DFT results

1. orthorhombic ordered Ti4Al2.5Ga0.5 (Immm): hybrid DFT (HSE06) density of states within about 0.4 eV of the Fermi level 0.429 states/eV per atom, energy of mixing from Ti4Al3 and Ti4Ga3 in the P6/mmm structure -4.666 meV/atom
2. tetragonal UIrSi3 (I4mm), Pd_Ir, 1 in 5: rVV10 density of states within about 0.4 eV of the Fermi level 1.006 states/eV per atom, spin polarisation near the Fermi level 62.19 %, net spin moment of the cell 12.17 μB, largest spin moment on one atom 2.172 μB
3. trigonal RhSn (P-3m1), Cu_Rh, 1 in 18: DFT (PBEsol) density of states within about 0.4 eV of the Fermi level 0.412 states/eV per atom
4. hexagonal Y4GaN3 (P6_3/mmc): mBEEF density of states within about 0.4 eV of the Fermi level 0.226 states/eV per atom
5. monoclinic Hf8C3N2 (C2/m), Vac_Hf^{0} (next to 3 C and 1 N), 26-atom cell: SCAN+rVV10 density of states within about 0.4 eV of the Fermi level 0.376 states/eV per atom
6. hexagonal Nb7C3N4 (P-6m2), P_N (site 2 of 2), 25% P: DFT (PBEsol) density of states within about 0.4 eV of the Fermi level 0.501 states/eV per atom
7. trigonal TaW3Se6Te2 (P3m1): HISS density of states within about 0.4 eV of the Fermi level 0.161 states/eV per atom
8. tetragonal HfZrAuAg (P4mm): OFR2 density of states within about 0.4 eV of the Fermi level 0.522 states/eV per atom
9. cubic CrIr7 (Fm-3m), Co_Cr, 1 in 4: r2SCAN+rVV10 density of states within about 0.4 eV of the Fermi level 0.798 states/eV per atom, spin polarisation near the Fermi level 13.24 %, largest spin moment on one atom 2.465 μB
10. orthorhombic titanium monosilicide (TiSi) (Cmmm), Vac_Si^{0}, 32-atom cell: vdW-DF-cx density of states within about 0.4 eV of the Fermi level 0.674 states/eV per atom
11. tetragonal Si4CGe3 (P-4m2), Sn_Ge (site 1 of 2), 1 in 12: GFN1-xTB (tight binding) density of states within about 0.4 eV of the Fermi level 0.087 states/eV per atom
12. SrPt2In2 (P-1): HISS density of states within about 0.4 eV of the Fermi level 0.382 states/eV per atom
13. tetragonal La2Pt4Al3Sn (P-4m2), Zn_Al (4-fold site), 16.7% Zn: LAK density of states within about 0.4 eV of the Fermi level 0.515 states/eV per atom
14. Y3ScIn4 (P4/mmm): rMS-RPBEl density of states within about 0.4 eV of the Fermi level 0.641 states/eV per atom
15. triclinic VMo2S4 (P-1), W_Mo, 1 in 8: DFT (PBEsol) (remark: doubtful: the cells may differ in a second way, such as a distortion that only some of them made, so their differences needn't come from the stated change) density of states within about 0.4 eV of the Fermi level 0.489 states/eV per atom, largest spin moment on one atom 1.441 μB
16. orthorhombic Hf3GaC (Cmcm): DFT (r2SCAN) density of states within about 0.4 eV of the Fermi level 0.486 states/eV per atom
17. tetragonal Fe3Co4Pt (I4/mmm), Fe_Pt^{0}, 32-atom cell: hybrid DFT (HSE06) density of states within about 0.4 eV of the Fermi level 0.268 states/eV per atom, spin polarisation near the Fermi level -20.02 %, net spin moment of the cell 70.58 μB, largest spin moment on one atom 3.398 μB
18. trigonal Ga3BAs4 (P3m1), H_i^{0}, 32-atom cell: WC density of states within about 0.4 eV of the Fermi level 0.092 states/eV per atom
19. hexagonal tungsten carbide, S_C, 1 in 18: r2SCAN+D3(BJ)+SOC density of states within about 0.4 eV of the Fermi level 0.114 states/eV per atom
20. monoclinic FeCo7Pt8 (C2/m), Ni_Pt (site 4 of 4), 1 in 24: DFT (PBEsol) density of states within about 0.4 eV of the Fermi level 1.126 states/eV per atom, spin polarisation near the Fermi level -53.34 %, net spin moment of the cell 56.28 μB, largest spin moment on one atom 2.966 μB
21. hexagonal La2RhSi3 (P6/mmm): DFT-LDA density of states within about 0.4 eV of the Fermi level 0.486 states/eV per atom
22. triclinic Pt3Ag2 (P1), Vac_Pt^{0} (site 2 of 6), 30-atom cell: DFT (r2SCAN) density of states within about 0.4 eV of the Fermi level 0.778 states/eV per atom
23. tetragonal LaNi4Zn2 (I4/mmm), Vac_La^{0}, 28-atom cell: DFT (r2SCAN) density of states within about 0.4 eV of the Fermi level 0.982 states/eV per atom
24. tetragonal Co2ZrSi2 (I4/mmm), vanadium atom occupying a zirconium lattice site, 1 in 5: DFT-LDA density of states within about 0.4 eV of the Fermi level 0.666 states/eV per atom, spin polarisation near the Fermi level 0.81 %, net spin moment of the cell 0.163 μB, largest spin moment on one atom 0.160 μB